Calculated properties

We ran HSE06 on r2SCAN geometries on an O atom (bonded to 2 Ga and 1 Zn; 2.82 Å from the defect) at an O vacancy holding one H (charge +1; as H on metal; the missing O was bonded to 2 Ga and 1 Zn; nearest metals Ga at 1.9 Å, Zn at 2.7 Å, Ga at 3.1 Å, Zn at 3.2 Å and Ga at 3.3 Å) in amorphous InGaZnO4 of low density (5.24 g/cm³) (remark: such values missed their lab check; a learned potential made the glass) and found that its nuclear quadrupole coupling constant C_Q of ¹⁷O is -4.97 MHz.